Simulation summary

- amorphous InGaZnO4 (cooled at 3 K/ps), H atom (of a hydroxyl; nearest O at 0.997 and 1.74 Å; its O has In at 2.19 Å (which has 6 O), In at 2.20 Å (5 O), In at 2.29 Å (5 O)) at interstitial H (charge +1; as a hydroxyl; nearest metals In at 2.5 Å, In at 2.7 Å, In at 2.7 Å, Zn at 2.7 Å and Ga at 2.7 Å): r2SCAN meta-GGA (remark: such values missed their lab check, which had only other elements; a learned potential made the glass) ²H NMR quadrupolar coupling parameter C_Q 0.202 MHz, EFG asymmetry parameter η 0.04
- amorphous In-Ga-Zn-O (In:Ga:Zn = 1:3:2), H atom (neighbours Ga at 1.56 Å (which has 3 O), Zn at 1.84 Å (4 O); nearest O at 2.58 and 2.62 Å) at an O vacancy holding one H (charge +1; as H on metal; the missing O was bonded to 2 Ga and 1 Zn; nearest metals Ga at 1.7 Å, Zn at 1.9 Å, Ga at 2.1 Å, Ga at 2.9 Å and In at 3.5 Å): HSE06 on r2SCAN geometries (remark: such values missed their lab check, which had only other elements; a learned potential made the glass) ²H NMR quadrupolar coupling parameter C_Q 0.091 MHz, EFG asymmetry parameter η 0.17
- amorphous In-Ga-Zn-O (In:Ga:Zn = 1:3:6), H atom (of a hydroxyl; nearest O at 1.028 and 1.52 Å; its O has Zn at 2.04 Å (which has 5 O), Zn at 2.09 Å (4 O), In at 2.15 Å (6 O)) at interstitial H (charge +1; as a hydroxyl; nearest metals Zn at 2.5 Å, Zn at 2.7 Å, In at 2.7 Å, Zn at 2.7 Å and Ga at 2.8 Å): LAK on r2SCAN geometries (remark: such values missed their lab check, which had only other elements; a learned potential made the glass; includes a lasting rearrangement of the glass) ²H NMR quadrupolar coupling parameter C_Q 0.134 MHz, EFG asymmetry parameter η 0.09
- amorphous In-Ga-Zn-O (In:Ga:Zn = 1:1:4), H atom (neighbours Zn at 1.62 Å (which has 3 O), Zn at 1.71 Å (3 O); nearest O at 2.56 and 2.58 Å) at an O vacancy holding two H (charge 0; as two H on metals; the missing O was bonded to 1 In and 3 Zn; nearest metals Zn at 1.9 Å, Zn at 2.1 Å, Zn at 2.3 Å, In at 2.6 Å and Zn at 3.1 Å): LAK on r2SCAN geometries (remark: such values missed their lab check, which had only other elements; a learned potential made the glass) ²H NMR quadrupolar coupling parameter C_Q 0.058 MHz, EFG asymmetry parameter η 0.64